Computed values

Within G₀W₀@r²SCAN, KCa3GaAl2Ge3O14 (Cm) (gap: G0W0) is found to have a calculated least direct gap by G0W0, before the exciton of 6.15 eV.

In5AsP4 (Cmc21) was studied in HSE06, where its calculated band gap equals 1.27 eV.